When gaseous TeMe (name: methyltellurium) is calculated with binary-encounter-Bethe (BEB) theory on G0W0 levels//ωB97X-D3(BJ) (remark: not checked against measurements), the Maxwellian-averaged ionization rate coefficient at an electron temperature of 2 eV is 8.4e-16 m³/s, the Maxwellian-averaged ionization rate coefficient at an electron temperature of 3 eV is 4.7e-15 m³/s, the Maxwellian-averaged ionization rate coefficient at an electron temperature of 5 eV is 2.2e-14 m³/s and the Maxwellian-averaged ionization rate coefficient at an electron temperature of 10 eV is 8.7e-14 m³/s.
When an adatom of N on free-standing monolayer 1T-SnSe2 is calculated with HSE06 (remark: depends on the cell's size; the same atoms are lower as another defect; a charge is only barely stable; such values missed their lab check), the (0/-) level relative to the valence band maximum is 1.39 eV, the (0/-) level's depth below the conduction band minimum is 0.14 eV and the absolute (0/-1) transition level (vacuum level = 0) is -5.19 eV.
We ran r2SCAN+rVV10 on the reaction Ge(hfac)4* + 4 H* (on O) → Ge vacancy holding 4 H + Ge(hfac)4(g) at a top Ge atom (originally bonded to 5 O) on clean (110) facet of rutile-structured GeO₂ (1.43 nm² surface cell) (remark: not checked against measurements; a state may be metastable; crowded by its periodic images; sensitive to the slab's thickness) and found that its energy required for desorption of the etch product is 2.31 eV.
When CH₃CH(CH₃)OH(ads) → CH₃CH(CH₃)O(ads) + H(ads) on acetylacetonate-covered Ru(0001) (2.5 ligands/nm²) (1.59 nm² cell, acac: acetylacetonate) is calculated with rev-vdW-DF2 (remark: this method missed its lab check on clean surfaces' barriers; the barrier may be too high, as the path starts above the reactants' lowest state), the transition-state energy relative to the adsorbed reactant is 0.91 eV.